DFT results

sapphire (alumina), point defect Tc_Al, total magnetic moment 2 μB for q = 0 and 1 μB for q = -1 | r2SCAN meta-GGA (remark: such values missed their lab check) | emission FWHM at 0 K for electron capture in charge state 0 0.71 eV | free-to-bound emission linewidth at 0 K (hole capture in charge state -1) 0.71 eV